Compound & Space group & System & Functional & Mean density of states in a window of roughly ±0.2 eV centred on E$_{F}$ [states/eV per atom] & Strain energy E$_{s}$ [meV per atom] & Average in-plane stress (tensile positive) [GPa] \\
\hline
In4NAs3 & Amm2 & -2.25% biaxial strain in the (001) plane & HSEsol & 0.071 & 6.331 & -1.969 \\